crystal; system; method; remark; ΔEB(O 1s) with respect to the pristine-film O average [eV]
amorphous InGaZnO4 of low density (5.53 g/cm³); "O atom (neighbours Ga at 1.89 Å (which has 4 O), Zn at 1.95 Å (4 O), In at 2.18 Å (5 O), Zn at 2.21 Å (4 O); 2.48 Å from the defect) at an O vacancy holding one H (charge +1; as H on metal; the missing O was bonded to 1 Ga and 2 Zn; nearest metals Zn at 2.1 Å, Ga at 2.2 Å, Zn at 2.5 Å, Zn at 3.3 Å and Ga at 3.8 Å)"; r²SCAN ΔSCF; "not checked against measurements; a learned potential made the glass; includes a lasting rearrangement of the glass; without the cell's charged background, about 0.2 eV higher per unit of positive charge"; 0.65